DFT results

compound & symmetry & system & theory & remark & result \\
\hline
amorphous silicon nitride with 20 at.% incorporated H (SiN:H, simulated as Si$_{44}$N$_{62}$H$_{26}$) & - & reaction Si-H + HBr → Si-Br + H2 of one molecule with one Si-H bond, at one 1.48 Å bond picked as typical, with the attacked Si bonded to 1 H and 3 N, and the leaving H to 1 Si, with the molecule beside it, before it reacts & r2SCAN+rVV10 & the glass is a bond-switching model & separation between the Si under attack and the departing H 1.48 Å; r(Si_attacked–Br_molecule) 4.22 Å; Br(molecule)–H(transferred) distance 1.44 Å; separation between the leaving and transferred hydrogen atoms 2.23 Å \\
amorphous SiO$_{2}$ with 4.1 OH/nm² & - & reaction [CHO2]* + HfCp(NMe2)3 → NMe2* + [CHO2]Hf(C5H5)(NMe2)2 (HfCp(NMe2)3 = (cyclopentadienyl)tris(dimethylamido)hafnium) at a full inhibitor layer of HCOOH (bound by HCOOH + OH* → CHO2* + H2O; 4.1 per nm²), less one molecule per cell,, 10 Pa gas pressure, 1.45 nm² cell & transition-state theory on ωB97M-V//r2SCAN+rVV10 & not checked against measurements; from a constrained structure, not a true saddle; one patch of a glass that a learned potential made; the separated products may be too high; the slab has a lower form; with estimated vibrations & log10 of the net turnover frequency in s⁻¹ at 150 °C, neglecting competing reactions -0.8; log10 of the net turnover frequency in s⁻¹ at 250 °C, neglecting competing reactions -1.6; log10 of the net turnover frequency in s⁻¹ at 350 °C, neglecting competing reactions -2.1 \\
InGaZnO$_{4}$ in a low-density amorphous state at 5.24 g/cm³ & - & In atom (bonded to 5 O; to 6 O without the defect; 2.34 Å from the defect) at an O vacancy (charge 0; the missing O was bonded to 2 In and 2 Zn; nearest metals In at 1.5 Å, Zn at 2.3 Å, In at 2.3 Å, Zn at 3.3 Å and Ga at 3.4 Å) & HSE06 on r2SCAN geometries & such values missed their lab check, which had only other elements; a learned potential made the glass & C_Q(¹¹⁵In) -136 MHz \\
AlB2-type vanadium diboride & - & - & r2SCAN+rVV10//rev-vdW-DF2 & not checked against measurements & G$_{f}$ at 200 °C (harmonic phonon calculation) -0.773 eV atom⁻¹; G$_{f}$ at 300 °C (harmonic phonon calculation) -0.769 eV atom⁻¹; G$_{f}$ at 400 °C (harmonic phonon calculation) -0.766 eV atom⁻¹ \\
O vacancy with added 2 H near the interface of Si4O5N2 on Si(001) & - & 0.3 Å into the a-Si$_{4}$O$_{5}$N$_{2}$ from interface 1 & HISS & one site in one model; a metastable level in HSE06; the passivant doesn't stay bonded at the defect; the same calculation in HSE06 missed its lab check & Fermi energy relative to the Si VBM at which charge states +2 and +1 are equally stable 0.28 eV \\
H abstraction from adsorbed 1,3-CHD by the Mo(321) surface to form cyclo[CH$_{2}$CHCHCHCHCH]* and H* & - & chd: 1,3-cyclohexadiene & rev-vdW-DF2 & not checked against measurements & reaction energy at infinite separation of the adsorbed species -0.51 eV \\
Ge$_{3}$LiSr$_{2}$ & Pnnm & r2SCAN-relaxed structure, c < a < b & LAK + Boltzmann transport with a constant mean free path & the same calculation in r2SCAN missed its lab check; so anisotropic that a polycrystal's value can lie far from the mean; numerically unsure, as it hardly conducts in one direction & ordinary low-field Hall coefficient R$_{H}$ for B ∥ a at 295 K (negative for electrons) 2.24 ×10⁻¹⁰ m³/C; ordinary Hall effect (OHE) coefficient in a weak b-axis magnetic field at 295 K (negative for electrons) 16.2 ×10⁻¹⁰ m³/C; low-field ordinary Hall coefficient R$_{H}$ at 295 K for B ∥ c 32.2 ×10⁻¹⁰ m³/C; low-field ordinary Hall constant at 295 K, averaged over field directions (positive if hole-like) 16.9 ×10⁻¹⁰ m³/C \\
a-InGaZnO (In:Ga:Zn = 2:1:1) & - & In atom (neighbours O at 2.14, 2.17, 2.22, 2.26 and 2.31 Å; H at 1.97 Å; nearest metal Zn at 3.02 Å; 1.97 Å from the defect) at an O vacancy holding one H (charge +1; as H on metal; the missing O was bonded to 2 In, 1 Ga and 1 Zn; nearest metals In at 2.1 Å, Zn at 2.2 Å, In at 2.2 Å, Ga at 2.5 Å and Zn at 3.0 Å) & r2SCAN & such values missed their lab check, which had only other elements; a learned potential made the glass & C_Q(¹¹⁵In) 148 MHz; asymmetry parameter η of the electric field gradient tensor 0.88 \\
RhAl (rhodium aluminide) & Pm$\bar{3}$m & free-standing 1.33 nm diameter [111] nanowire, wire stoichiometry Al$_{27}$Rh$_{27}$, 54 atoms in the 1D unit cell, temperature 300 K, axial current flow & PBEsol on rescaled r2SCAN geometries & not checked against measurements & conductance in the ballistic limit 5.73 G₀; conductance per unit cross-section in the ballistic limit 0.322 ×10¹⁵ S/m²; Sharvin conductance per unit area relative to the bulk value 0.750; conductivity relative to bulk at the same constant relaxation time 0.239 \\
a-InGaZnO (In:Ga:Zn = 1:3:6) & - & O atom (bonded to 1 Ga and 2 Zn; 3.43 Å from the defect) at interstitial H (charge -1; as a hydroxyl; nearest metals Zn at 2.5 Å, Zn at 2.5 Å, Zn at 2.6 Å, Zn at 2.8 Å and Zn at 3.0 Å) & r2SCAN & such values missed their lab check; a learned potential made the glass; it may ionize in a larger cell; metals trap two of the electrons, and in HSE06 such forms are almost never as stable as charge +1 & ¹⁷O quadrupole coupling C_Q (eQV_zz/h) 5.58 MHz; asymmetry parameter η of the electric field gradient tensor 0.20 \\
As$_{2}$BaCu$_{6}$ & P4/mmm & cell and coordinates from the r²SCAN meta-GGA & r2SCAN & - & ⟨v$_{F}$⟩ 6.91 ×10⁵ m/s \\
4H-SiC (P63mc) doped with 3.8×10²⁰ cm⁻³ P (0.781% of the Si sublattice) & - & uncharged dopants in a regular array, each on a quasi-cubic site next to 4 carbon atoms, r2SCAN lattice as before doping, 3m symmetry at the dopant, SOC ignored & r2SCAN & the same calculation in HSE06 missed its lab check; another form is close in energy, and other methods may prefer it & conductivity effective mass along c (pristine host, rigid-band model, same electron density) 0.450 m₀; optical effective mass perpendicular to the c axis (undoped host, rigid bands, same electron concentration) 0.389 m₀ \\
thermal ALD of RhSi on Si-terminated MnP-type RhSi(011) (axes b < a < c) from [RhCl(CO)2]2, then SiH4, then H2 & - & doses: 10 Pa for 2 s then 100 Pa for 10 s then 100 Pa for 10 s, with 5 s purges & a mean-field microkinetic model on RPBE//rev-vdW-DF2 (worse than guessing on published processes) & this model missed its lab check; growth from the precursor alone may be false; the model has no sink for the precursor's carbon, so any that stays limits growth; no sign that the precursor is stable; some by-products' volatility is assumed; saturation is unsure, as dense layers rebuild the surface; a dose's limit may be the assumed depth at some temperatures & atomic layer deposition window, upper temperature (scanned 50–400 °C) 400 °C \\
amorphous In-Ga-Zn oxide (In:Ga:Zn = 1:3:2) & - & O atom (neighbours Ga at 1.84 Å (which has 4 O), Ga at 1.88 Å (3 O), Zn at 2.03 Å (4 O), Zn at 2.37 Å (5 O); 2.85 Å from the defect) at an O vacancy (charge +1; the missing O was bonded to 1 In, 1 Ga and 2 Zn; nearest metals Ga at 1.6 Å, Zn at 1.8 Å, In at 2.6 Å, Zn at 2.8 Å and Ga at 3.4 Å) & LAK on r2SCAN geometries & not checked against measurements; a learned potential made the glass; this form is never the stable one in HSE06 & isotropic ¹⁷O hyperfine constant a$_{iso}$ -54.0 MHz; smallest-magnitude principal value of the ¹⁷O hyperfine tensor -43.3 MHz; principal ¹⁷O hyperfine coupling constant of intermediate magnitude -43.5 MHz; principal value of A(¹⁷O) with the largest magnitude -75.3 MHz \\
bare W(110) slab & - & O atom (bonded to H and C, and to W of the surface) of intact adsorbed BuOH, at a coverage of 0.88/nm² & r2SCAN+rVV10 & - & oxygen–hydrogen bond length 0.97 Å; oxygen–carbon bond length 1.46 Å; bond length between adsorbate O and surface W 2.20 Å; Δz above the uppermost heavy atom of the adsorbate-free surface 2.3 Å \\
(21$\bar{3}$2) twin boundary of WC (WC structure) & - & - & RPBE & not checked against measurements & E$_{GB}$ 3.371 J m-2 \\
Cl loss from cyclic CH(SiCl$_{3}$)CHCHCHCH* to cyclic CH(SiCl$_{2}$)CHCHCHCH* and adsorbed Cl on Si-terminated CoSi$_{2}$(111) & - & - & rev-vdW-DF2 & not checked against measurements & reaction energy at infinite separation of the adsorbed species -0.72 eV \\
ZnO (zinc oxide) & P6$_{3}$mc & Ca on Zn's site at the prismatic stacking fault on (11-20), R = 1/2[1$\bar{1}$01], q = 0 & r2SCAN & not checked against measurements & segregation energy at the site closest to the fault plane (negative = bound) -0.158 eV \\
wet-etch step in which aqueous F⁻ breaks the Y-O bond of the Y$_{2}$O$_{3}$ cluster model Y(OH)F(H$_{2}$O)-OY(OH)$_{2}$(H$_{2}$O) & - & 3 additional explicit H₂O, etchant at 1 mol L⁻¹, path starting with binding of the new group at the metal center & r2SCAN-D4/SMD//B3LYP-D4 & this method missed its lab check; the change with temperature is unreliable; the metal has fewer neighbors than in many solids, so may react far more easily than its film; the metal may hold too few waters; ωB97M-V's barriers on metals are below measured ones; forms with a further bridge, which can be much lower, were left out & log10 of the Eyring rate constant per bond (s⁻¹) at 80 °C and 1 M etchant 7.2 \\
the product complex of the gas-phase reaction Al(CH3CH(CH3)O)(CH3)2 + Si(OH)(OSiH3)3 → Al(CH3)2(OH) + Si(OSiH3)3(OCH(CH3)2) & - & singlet; second reactant: a molecular model of a lone silanol; surface modeled: silica & r2SCAN-D4//ωB97X-D3(BJ) & not checked against measurements & enthalpy at 298 K with respect to the infinitely separated reactants -107.0 kJ mol⁻¹ \\
gas-phase reaction PH2Me → PH + CH4 & - & - & ωB97M-V//PBE0-D3(BJ) & not checked against measurements; the program warned about an electronic state; the products need a change of spin & enthalpy of activation, ΔH‡, at T = 298 K for one step 258.0 kJ mol⁻¹; Δ‡G (one step, 298 K, 1 bar) 253 kJ mol⁻¹; Δ‡G (one step, 500 K, 1 bar) 250 kJ mol⁻¹; Δ‡G (one step, 700 K, 1 bar) 247 kJ mol⁻¹ \\
clean TiN(100) & - & (1-ethyl-1,4-cyclohexadiene)(ethylbenzene)ruthenium adsorbed on a full inhibitor layer of butylphosphonic acid (bound by BuPO3H2 → PC4H10O3* + ½ H2; 5.6 per nm²), in-plane cell area 1.78 nm² & rev-vdW-DF2//r2SCAN+rVV10 & not checked against measurements; its electronic state is in doubt & molecular E$_{ads}$, negative for exothermic adsorption -0.45 eV \\
gaseous AuO⁻ & - & singlet, anion of: gold monoxide & PBE0-D3(BJ)//ωB97X-D3(BJ) & - & singlet–triplet electronic energy gap (E$_{T}$ − E$_{S}$) 0.23 eV \\
gaseous AlMe(iBu) & - & name: isobutyl(methyl)aluminium & ωB97M-V//ωB97X-D3(BJ) & - & Al 3p contribution to the orbital from which the electron is removed in vertical ionisation 39 %; Al 3s contribution to the orbital from which the electron is removed in vertical ionisation 27 %; C 2p contribution to the orbital from which the electron is removed in vertical ionisation 17 %; H 1s contribution to the orbital from which the electron is removed in vertical ionisation 6 %; portion of the vertically ionised orbital falling outside the shells occupied in the free atoms 7 %; r.m.s. radius of the orbital that loses an electron on vertical ionisation 1.9 Å \\